Computed values

We ran r²SCAN+rVV10 on the ligand transfer Cl* + Al(CH3)3 → CH3* + AlCl(CH3)2, which hands CH3 to a top Cu atom (originally bonded to 4 Cl) on CuCl2(001) (1.67 nm² cell) (remark: a lower magnetic state may exist; its electronic state is in doubt) and found that its ΔE_ZPE for the barrier measured from the adsorbed state is -0.01 eV, its zero-point energy correction to the transition-state energy, relative to the separated reactants is 0.00 eV, its ΔZPE of adsorption before reaction is 0.01 eV and its reaction ZPE change, ΔZPE_rxn (separated products minus separated reactants) is 0.05 eV.
We ran r2SCAN meta-GGA on the 12 non-hydroxyl O atoms (those within 4 Å of the defect) at interstitial H (charge -1; as a hydroxyl; nearest metals Ga at 2.5 Å, Zn at 2.7 Å, In at 2.8 Å, In at 3.1 Å and In at 3.1 Å) in InGaZnO4 in a low-density amorphous state at 4.75 g/cm³ (remark: not checked against measurements; a learned potential made the glass; metals trap two of the electrons, and in HSE06 such forms are almost never as stable as charge +1; includes a lasting rearrangement of the glass; without the cell's charged background, about 0.2 eV higher per unit of positive charge) and found that its average defect-induced change in the initial-state O 1s binding energy of the same atoms is 0.10 eV.